DFT-PBEsol gives Ga2Al4AsBi5 (P3m1, No. 156) a bulk modulus of 46 GPa.
DFT-r2SCAN gives Pt2PdCo3 (P3m1, No. 156) a bulk modulus of 213 GPa.
PET-OMAD-S (machine-learned potential) gives Zn3Hg5S8 (Pm, No. 6) a bulk modulus of 64 GPa.
DFT-r2SCAN predicts that Zn2SnSiO6 (R3, No. 146) has a bulk modulus of 231 GPa.